Compound  Space group  Theory  Largest atomic moment [μB]  Magnetisation [T]  Size of the spin polarisation at Fermi level [%]  Lead of parallel spins over the best other order [meV per magnetic atom]
cubic Ni2GaO4  Fd-3m  r2SCAN  1.33  0.51  100  8